DFT results

interstitially incorporated Rh in amorphous SrTiO₃, charge state 0, averaged over cells
functional: DD-PBE0 on r²SCAN geometries
remark: not checked against measurements; a learned potential made the glass
E_m for migration 10 Å away from the lowest-energy site: 1.44 eV

zinc-blende CdTe [F-43m], P on Te's site next to interstitial H, charge 0, C3v symmetry, local vibrational mode: the highest of 4, mainly a stretch of P-H
functional: RPBE at r²SCAN's lattice
remark: the structure may be metastable in r2SCAN
vibrational wavenumber in the harmonic approximation using a cell with 64 sites and a single k point: 2267 cm^-1

gaseous Al2(C6H14NO)2(Me)4 (C6H14NO has SMILES CC(C)N([O-])C(C)C), from the crystal with space group P-1, 1 formula unit per primitive cell
functional: rev-vdW-DF2
permanent dipole moment: 0.00 D
lowest ω_harm: 8 cm^-1
average Al–O bond length: 1.886 Å
average Al–C bond length: 1.971 Å

Ti₅Si₃ (pentatitanium trisilicide) [P6₃/mcm], bismuth diffusing by the vacancy mechanism, Ti-substitutional, in a pair with V_Ti, rich limits at Δμ_i = 0 or zero vacancy formation energy, whichever is reached first, without other compounds
functional: optB86b-vdW on r²SCAN geometries
remark: the same calculation in r2SCAN missed its lab check; diffusion in real samples may be far faster
activation energy of diffusion with equilibrium vacancies, Ti-rich: 4.84 eV
activation energy of diffusion with equilibrium vacancies, Si-rich: 3.60 eV

monoclinic HfO2 [P21/c], F on O's site next to Nb on Hf's site, charge +1, spin 1/2, on the O site with 3 Hf at a mean 2.08 Å, about C1 symmetry, nucleus: Hf with 7 O at 2.04 to 2.28 Å, 3.47 Å from the atom with the most spin
functional: DD-PBE0 on HSE06 geometries
remark: hardly checked against measurements for such a metal; the isotropic part lacks core polarization
A_iso(¹⁷⁷Hf): 7.88 MHz
dipolar ¹⁷⁷Hf hyperfine coupling constant T (A∥ = a_iso + 2T): 0.34 MHz

O at a subsurface interstitial site of Al-terminated NiAl(100), 1.5 O atoms/nm², lowest-energy site within 2.15 Å below the surface
functional: rev-vdW-DF2
remark: this method missed its lab check on pure metals
energy difference ΔE with respect to O at the surface adsorption site: 2.54 eV

an extra Ni atom in fluorosilicate glass (SiOF) with 7% F, charge 0, mean over cells
functional: r2SCAN meta-GGA
remark: the glass is a bond-switching model
Bader net charge q_B of Ni at the initial site of the migration path: 0.15 e
M_tot at the migration IS: 0.0 Bohr magnetons
shortest interatomic distance to Ni in the initial state of migration: 1.83 Å
E_strain of the glass (initial state of migration): 1.60 eV

antiferrodistortive STO, osmium dopant on a titanium site, q = +3, S = 1/2, approximately C1 symmetry
functional: DD-PBE0 on HSE06 geometries
remark: some of the distortion may be the host's own
integrated spin density summed over all O sites: 0.40 electrons
integrated spin density summed over all Os sites: 0.58 electrons
integrated spin density summed over all Sr sites: 0.01 electrons
integrated spin density summed over all Ti sites: 0.01 electrons

SiO₂ on Si₀.₅Ge₀.₅(001) coherently strained to Si, Si dangling bond (backed by two Si and one Ge, a model of the Pb1 centre) near the interface, 1.0 Å into the Si0.5Ge0.5 from interface 1, total charge 0, reaction: Si• + HF → Si-F + H
functional: RPBE
remark: one path at one site in one model; a route with other bond changes is lower; the released atom ends up bonded, not free; not checked against measurements
forward activation energy: 1.80 eV
reverse barrier: 1.45 eV

reorganized form of the bare monoclinic ZrO₂ (001) facet after HBr adsorption to a coverage of 5.6 nm⁻², reaction HBr(g) → HBr(surface, split or whole), A = 1.07 nm² per surface cell
functional: r²SCAN+rVV10
remark: not checked against measurements; a rebuilt layer, which a real surface needn't reach
average reaction energy from zero to this coverage: -1.73 eV
avg. reaction energy, initial coverage 2.8 nm⁻², final coverage as stated: -1.27 eV

β-silicon nitride, silicon–carbon defect pair (Si(N)–C(N)), charge +1, spin 1/2, on the N site with 3 Si at a mean 1.73 Å and the N site with 3 Si at a mean 1.73 Å, about C1 symmetry, nucleus: Si with 3 N at 1.70 to 1.72 Å and 1 Si at 2.21 Å, 2.21 Å from the atom with the most spin
functional: PBEsol on HSE06 geometries
remark: this charge is never the stable one; the isotropic part lacks core polarization
²⁹Si Fermi contact term: -24.5 MHz
anisotropic part b of the silicon-29 hyperfine interaction (where A∥ = a + 2b): -4.50 MHz

free-standing Hf₀.₅Zr₀.₅O₂ slab (parent phase: polar orthorhombic Pca21, orientation: (100), cation layers: 6), c-axis polar, Hf and Zr planes alternating, (1×2) cell, no adsorbates, 2 Nd substituted for Hf and 1 O vacancy in each 51 Å² cell, dopants in the cation layer just below the surface at the face of lower vacuum level before doping
functional: PBEsol on r²SCAN+rVV10 geometries
remark: not checked against measurements; the doped film is only metastable
solution energy of Nd taking up hexagonal Nd₂O₃ and giving off monoclinic HfO₂: 0.582 eV per Nd
vacuum-level step of the doped film minus that of the undoped film (each as the originally higher-level face minus the other): 0.78 eV

diamond-cubic germanium, lithium–silicon defect pair (Liᵢ–Si(Ge)), at the measured lattice, charge +1, atom: Li with 9 Ge at 2.53 to 2.85 Å and 1 Si at 2.86 Å, part of the defect
functional: PBEsol ΔSCF on r²SCAN geometries
remark: such values missed their lab check, which had only other elements; one k-point can split like atoms by about 0.3 eV
ΔE_B(Li 1s) relative to Li_i (q = +1): -0.02 eV

OH/H₂O-terminated GaN(0001) in a 3:1 ratio over all outermost Ga atoms, reaction O-H* + AlMe3 → O-AlMe2* + CH4 (first ligand exchange), lateral cell area of 1.05 nm²
functional: rev-vdW-DF2//r²SCAN+rVV10
remark: not checked against measurements; the polar slab has an unscreened field
reaction energy ΔE, separated reactants → separated products: -2.61 eV
energy of reaction from isolated reactants to isolated products, at the best site identified: -2.74 eV
product-complex energy relative to the separated reactants (products adsorbed, not yet desorbed): -2.77 eV
desorption energy E_des (gaseous product): 0.16 eV

amorphous Si2N2O with 1.7 NH2, 3.4 OH and 3.4 NH per nm², etch step (*O)Si(OH)3 + H2O(g) + H2O(g) → *OH + H2O(g) + Si(OH)4(g) (H2O breaking the last Si-O back bond, with a second H2O as the proton's relay; once the site has reacted with 2 H2O), at the Si that starts bonded to O at 1.62, O at 1.62, O at 1.63 and O at 1.63 Å, whose 1.62 Å bond breaks, 1.18 nm² cell
functional: HSE06-D3(BJ)//r²SCAN+rVV10
remark: one patch of a glass that a learned potential made; one site of one small amorphous model; the surface is metastable, as it has a lower form
calculated HOMO–LUMO gap of the thin slab before the step, including surface states: 5.28 eV
E_HOMO (slab, before reaction, vs. vacuum): -6.52 eV
pre-reaction lowest unoccupied energy level of the slab with respect to vacuum: -1.23 eV
calculated transition-state bandgap of the thin slab with surface states: 5.21 eV

Si(111) with each topmost Si atom capped by a single OH group, band of the antisymmetric deformation of CH3 bonded to Si (6 modes per cell) at the reacting site after the step O-H* + SiMe3(NMe2) → O-SiMe3* + HNMe2, A_cell = 1.2 nm²
functional: rev-vdW-DF2
remark: an idealized termination; the product may have lower forms
intensity-weighted mean harmonic frequency: 1420 cm^-1

macedonite (PTO), potassium dopant on a titanium site
functional: HSE06 hybrid DFT
remark: the host's gap is unsure
(-1/-3) thermodynamic transition level above the valence band edge: 0.47 eV
(-1/-3) thermodynamic transition level below the conduction band edge: 2.65 eV

free-standing Hf₀.₅Zr₀.₅O₂ slab (parent phase: polar orthorhombic Pca21, orientation: (100), cation layers: 6), polar along c, Hf and Zr ordered in alternate layers, after adsorption of 3 H₂O on each face of the 26 Å² cell
functional: one-shot HSE06 on r²SCAN+rVV10 orbitals and geometries
remark: the same calculation in r2SCAN+rVV10 missed its lab check; the bare film is only metastable
reaction energy per H₂O taken up by the bare film (negative if exothermic): -0.933 eV

N atom adsorbed on Ru(0001) at a CH₂CHCH₂ precoverage of 2.9 nm⁻², lateral cell area: 1.02 nm²
functional: r²SCAN+rVV10//rev-vdW-DF2
remark: the same calculation in rev-vdW-DF2 missed its lab check on clean surfaces
formation energy with NH₃(g) and H₂(g) as reference states: -0.37 eV
change in adsorption energy relative to the clean surface (positive = weaker binding): 0.01 eV

TaAl₃ (tantalum trialuminide) [I4/mmm], D0₂₂, (110)[11̄1] shear, other stress components relaxed
functional: r2SCAN meta-GGA
effective elastic constant of the slowest sound wave at shear strain γ = 14%: 27.6 GPa
effective elastic constant of the slowest sound wave at shear strain γ = 17.5%: 16.8 GPa

the reaction HCHO* → CH2* + O* on Si-terminated HfSi(210) (axes b < c < a)
functional: RPBE//rev-vdW-DF2
remark: not checked against measurements
ΔE_rxn (species adsorbed separately): -1.39 eV

amorphous InGaZnO4 of low density (5.24 g/cm³), In atom (neighbours O at 2.06, 2.15 and 2.21 Å; nearest metal In at 3.29 Å; 2.86 Å from the defect) with the most spin in its sphere at an O vacancy holding one H (charge 0; as H on metal; the missing O was bonded to 2 In and 1 Ga; nearest metals Ga at 1.9 Å, In at 2.3 Å, In at 2.4 Å, In at 2.9 Å and Ga at 3.2 Å)
functional: LAK on r²SCAN geometries
remark: not checked against measurements; a learned potential made the glass; the isotropic part lacks core polarization; this form is never the stable one in HSE06
Fermi contact term for ¹¹⁵In: 7038 MHz
A_min(¹¹⁵In) (hyperfine principal value of smallest magnitude): 6970 MHz
¹¹⁵In A-tensor principal value (middle by absolute value): 6982 MHz
principal value of A(¹¹⁵In) with the largest magnitude: 7163 MHz

bilayer of boron phosphide on WSSe (S-W-Se from the bottom) sliding from AbA Bc to AbA Ca stacking, stacking listed bottom to top, anions in uppercase, layers strained to a common in-plane lattice constant
functional: DFT-LDA
remark: not checked against measurements; the LDA lacks long-range dispersion
interlayer binding energy (in AbA Bc stacking): 13.77 meV/Å²

HfC [Fm-3m], Mg migration by the vacancy mechanism, on Hf's site, paired with a vacancy of Hf, rich limits set by the pure elements or spontaneous vacancies, ignoring other compounds
functional: RPBE on r²SCAN geometries
remark: the same calculation in r2SCAN missed its lab check; a lower path may be missing; diffusion in real samples may be far faster
activation energy of diffusion with equilibrium vacancies, Hf-rich: 10.64 eV
activation energy of diffusion with equilibrium vacancies, C-rich: 9.52 eV